According to r²SCAN, triclinic bismuth antimonate (space group P-1) has a lattice thermal conductivity in its best direction at 300 K by the Boltzmann equation in r2SCAN of 2.98 W/(m K).